formula & symmetry & system & theory & remark & result \\
\hline
inward diffusive transport of N at the mixed Al–Sc termination of Al$_3$Sc(111) & - & N at 1.1 at./nm², from its strongest binding site on the surface to its strongest within 2.15 Å below it & r2SCAN+rVV10 on rescaled rev-vdW-DF2 geometries & not checked against measurements & overall barrier (without zero-point energy) 0.45 eV \\
amorphous InGaZnO4 with 6.9 OH per nm² & - & F atom (in F6Mo; bonded to Mo, and to Zn of the surface) of reacted MoF6 (turned into F6MoO (with O from the slab, on In and Zn)), coverage 0.86 per nm² & r2SCAN on r2SCAN+rVV10 geometries & one small patch, and a learned potential made the glass; the surface is metastable, as it has a lower form; other products may be lower & Bader charge of F (ground state) -0.72 e; Bader charge of F (with the core hole, counting its charge) -0.03 e; adsorbate's gain of Bader electrons with the core hole (which overstates the charge transfer) 0.21 \\
one Mg atom on free-standing graphene with a divacancy rebuilt as three pentagons and three heptagons & - & - & r2SCAN+rVV10 & not checked against measurements & barrier to pass through the sheet from where it lands 5.70 eV \\
monoclinic hafnium oxide & P2$_1$/c, no. 14 & $\mathrm{H_{i}}$-$\mathrm{N_{i}}$ associate, M$_{tot}$ = 1 μ_B at q = +1, M$_{tot}$ = 0 μ_B at q = 0, metastable state at q = +1 & HISS & one charge is never the lowest (negative U); the host also self-traps holes; from an extrapolated curve; such barriers missed their lab check, and real ones can be far lower & classical capture barrier from the configuration-coordinate curves (hole capture at charge 0) 0.02 eV \\
Cu$_2$O(100) with 5.6 bridging OH/nm² (model of native copper oxide) & - & HfCl4 adsorbed on a full inhibitor layer of ethanol (bound by EtOH + OH* → C2H5O* + H2O; 5.6 per nm²), less one molecule per cell,, 1.43 nm² surface unit cell, gas-phase pressure of 10 Pa & transition-state theory on optB88-vdW//r2SCAN+rVV10 & not checked against measurements; with estimated vibrations & log10 of the equilibrium fractional coverage by the intact molecule, ignoring reactions (250 °C) -4.7 \\
Ga-doped 4H-SiC (P6₃mc, 1.56% of Si sites substituted, 7.6×10²⁰ cm⁻³) & - & neutral dopant in a periodic supercell, hexagonal site with 4 C neighbors, undoped r2SCAN lattice parameters, 3m site symmetry, without SOC & TASK on r2SCAN geometries & not checked against measurements; another form is close in energy, and other methods may prefer it & shift on doping of the lowest level into which the valence band edge splits -0.329 eV; spectral weight of the lowest level into which the valence band edge splits 13 %; shift on doping of the second-lowest level into which the valence band edge splits 0.100 eV; spectral weight of the second-lowest level into which the valence band edge splits 85 % \\
amorphous SiO$_2$ with 4.1 OH/nm² & - & reaction [C2H3O2]* + HfCpCl3 → Cl* + [C2H3O2]Hf(C5H5)Cl2 (HfCpCl3 = trichloro(cyclopentadienyl)hafnium) at a full inhibitor layer of acetic acid (bound by AcOH + OH* → C2H3O2* + H2O; 3.4 per nm²), less one molecule per cell,, 1.45 nm² periodic slab model & HSE06-D3(BJ)//r2SCAN+rVV10 & not checked against measurements; an unconfirmed saddle; one patch of a glass that a learned potential made; the slab has a lower form & transition-state energy (relative to the separated reactants) 0.18 eV; activation barrier (from the adsorbed state) 1.15 eV \\
gas-phase ion-pair formation e⁻ + Nb(NtBu)H3 → NbH3⁻ + NtBu⁺ (rearranged) + e⁻ & - & - & r2SCAN-D4//ωB97X-D3(BJ) & not checked against measurements; the double hybrid and the other functionals disagree & thermochemical threshold energy at 0 K 10.31 eV \\
amorphous WO$_3$ with an OH density of 4.1 nm⁻², as a model of native W oxide & - & dicarbonyl(cyclopentadienyl)(ethyl)ruthenium adsorbed, 1.46 nm² surface unit cell, gas-phase pressure of 10 Pa & transition-state theory on rev-vdW-DF2//r2SCAN+rVV10 & not checked against measurements; one patch of a glass that a learned potential made & log10 of the equilibrium fractional coverage by the intact molecule, ignoring reactions (250 °C) -8.8 \\
HCO on Al-terminated γ-TiAl(110) & - & - & rev-vdW-DF2 & some starts fell apart, so it may be short-lived & shortest bond from adsorbate C to surface Al 1.98 Å; shortest bond from adsorbate C to surface Ti 2.22 Å; shortest bond from adsorbate O to surface Al 1.91 Å; shortest bond from adsorbate O to surface Ti 2.08 Å; C-H bond length within the adsorbate 1.10 Å; C-O bond length within the adsorbate 1.44 Å \\
CpH adsorbed on N-terminated ε-TaN(10-11) & - & - & rev-vdW-DF2 & - & shortest bond from adsorbate C to surface Ta 2.17 Å; shortest bond from adsorbate H to surface Ta 2.22 Å; longest C-C bond length within the adsorbate 1.53 Å \\
isolated neutral P–In diatomic system & - & pair energy minus the sum of the isolated-atom energies, lowest state found & scalar-relativistic LDA & not checked against measurements & interaction energy (1.2 Å apart) 44.68 eV; interaction energy (1.3 Å apart) 28.84 eV; interaction energy (1.4 Å apart) 18.26 eV; interaction energy (1.5 Å apart) 11.07 eV; interaction energy (1.6 Å apart) 6.188 eV; interaction energy (1.8 Å apart) 0.763 eV \\
gaseous InCl2(CO) & - & name: carbonyldichloroindium & ωB97M-V//ωB97X-D3(BJ) & not checked against measurements & adiabatic electron affinity 3.24 eV \\
niobium & Im-3m, no. 229 & free-standing (110) nanofilm (thickness 1.41 nm), 6-layer slab at 300 K, current in the [1-1-1] direction & RPBE on rescaled r2SCAN geometries & not checked against measurements & ballistic conductance per width 24.4 G₀/nm; ballistic conductance per cross-sectional area 1.33 ×10¹⁵ S/m²; ratio to the bulk's ballistic conductance per area 0.726; ratio to the bulk's conductivity (at the same constant relaxation time) 0.590 \\
amorphous oxide with a metal composition of In:Ga:Zn = 5:1:3 & - & In atom (neighbours O at 2.15, 2.15, 2.23, 2.24 and 2.32 Å; nearest metal Ga at 2.98 Å; 2.12 Å from the defect) with the most spin in its sphere at an O vacancy (charge +1; the missing O was bonded to 2 In and 2 Zn; nearest metals Zn at 1.7 Å, In at 2.1 Å, In at 2.2 Å, Zn at 2.9 Å and Zn at 3.4 Å) & r²SCAN & a learned potential made the glass; the structure isn't a minimum in HSE06; it may ionize in a larger cell; this form is never the stable one in HSE06 & net s spin on the atom (in its PAW sphere) 0.048 electrons; net p spin on the atom (in its PAW sphere) 0.035 electrons; net d spin on the atom (in its PAW sphere) 0.009 electrons \\
dissociation of SiF$_2$Cl$_2$ into SiFCl$_2$ and F in the gas phase & - & - & CCSD(T)//ωB97X-D3(BJ) & not checked against measurements & bond dissociation energy at 0 K 6.83 eV \\